DFT results

the reaction Mo(N(CH3)2)4(g) + 20/3 O3(g) → Mo(s) + 8 CO2(g) + 12 H2(g) + 4 NO(g) was studied in RPBE//rev-vdW-DF2 (remark: this method missed its lab check, putting depositions too far uphill), where its ΔE_elec of reaction equals -35.48 eV, its ΔrG at 200 °C, pi = 1 bar for every gas equals -47.64 eV, its ΔrG at 300 °C, pi = 1 bar for every gas equals -49.72 eV and its ΔrG at 400 °C, pi = 1 bar for every gas equals -51.81 eV.